Calculated properties

Q: What does r2SCAN+rVV10 give for non-crystalline Hf$_{0.42}$Te$_{0.58}$O$_{2}$ (remark: a learned potential made the glass; this method failed its lab check; its conductivities tend to be low)?
A: The thermal conductivity (Allen-Feldman, 600 K) is 0.629 W/(m·K).

Task: estimate the r2SCAN+rVV10 result for amorphous Sn63Ga22Zn15 oxide (remark: a learned potential made the glass).
Answer: harmonic lattice specific heat C$_{V}$ at 500 K 0.477 J/(g K) and harmonic lattice specific heat C$_{V}$ at 600 K 0.493 J/(g K)

Task: estimate the r2SCAN+rVV10 result for non-crystalline B–H (56 at.% B and 44 at.% H, 1.771 g/cm3) (remark: a learned potential made the glass; the glass is under strong stress; this method failed its lab check; its conductivities tend to be low).
Answer: diffuson thermal conductivity (Allen-Feldman) at 300 K 0.746 W/(m·K) and thermal diffusivity α at 300 K 0.313 mm²/s

Task: estimate the DFT-r2SCAN result for non-crystalline Si–N–H (68 at.% Si, 9 at.% N and 23 at.% H, 2.137 g/cm3) (remark: a learned potential made the glass).
Answer: zero-frequency dielectric constant 12.803